DFT results

With r²SCAN+rVV10, we obtain for the reaction Hf(NMe2)4 → Hf(NMe2)3* + NMe2* (Hf(NMe2)4 = tetrakis(dimethylamido)hafnium) at a full inhibitor layer of p-toluidine (bound by toluidine → C7H8N* + ½ H2; 2.0 per nm²) on bare tungsten(110) (1.48 nm² surface unit cell) (remark: an unconfirmed saddle; the inhibitors move aside, over an unknown barrier) a length of the reacting Hf–N bond in the transition-state structure of 2.80 Å and a length of the reacting N–W bond in the transition-state structure of 2.36 Å.
With r²SCAN+rVV10, we obtain for the reaction Hf(NMe2)4 → Hf(NMe2)3* + NMe2* (Hf(NMe2)4 = tetrakis(dimethylamido)hafnium) at a full inhibitor layer of benzaldehyde (bound by benzaldehyde → C7H5O* + ½ H2; 2.5 per nm²), less one molecule per cell, on bare Ru(0001) (1.57 nm² cell) (remark: the inhibitors move aside, over an unknown barrier) a length of the reacting Hf–N bond in the transition-state structure of 3.39 Å, a length of the reacting Hf–Ru bond in the transition-state structure of 4.88 Å and a length of the reacting N–Ru bond in the transition-state structure of 2.12 Å.
Calculations on the reaction Hf(NMe2)4 → Hf(NMe2)3* + NMe2* (Hf(NMe2)4 = tetrakis(dimethylamido)hafnium) at a full inhibitor layer of methanethiol (bound by MeSH → CH3S* + ½ H2; 6.1 per nm²), less one molecule per cell, on bare copper(111) (1.48 nm² surface unit cell) with r²SCAN+rVV10 (remark: the inhibitors move aside, over an unknown barrier) yield a length of the reacting Hf–N bond in the transition-state structure of 3.03 Å and a length of the reacting N–Cu bond in the transition-state structure of 2.25 Å.